Computed values

DFT-HSE06 predicts that TaCu<sub>3</sub>S<sub>3</sub>Te (space group No. 160) (+2.25% shear deformation between [0001] and [1-100]) (remark: without LO-TO splitting) has a top zone-centre optical mode of 427 1/cm.